Simulation summary

Q: What does hybrid DFT (HSE06) give for monoclinic Ca2GaVO6 (P21/c)?
A: The calculated lowest direct bandgap is 3.38 eV and the calculated E_g^SOC is 3.30 eV.

Task: estimate the DFT (r2SCAN) result for tetragonal Sr2Rh3IrSb4 (P-4m2).
Answer: Bader partial charge averaged over Sr sites 1.42 e, Bader partial charge averaged over Rh sites -0.79 e, Bader partial charge averaged over Ir sites -0.95 e and Bader partial charge averaged over Sb sites 0.13 e

Task: estimate the r2SCAN+rVV10 result for C4H4CuO6 (P21212).
Answer: conduction-band effective mass 26.00 m_0

Q: What does DFT (r2SCAN) give for Pd2IrTe4 (C2/m)?
A: The real part ε_1 of the complex permittivity for 633 nm light is -4.5 and the imaginary part of the dielectric constant at a wavelength of 633 nm is 16.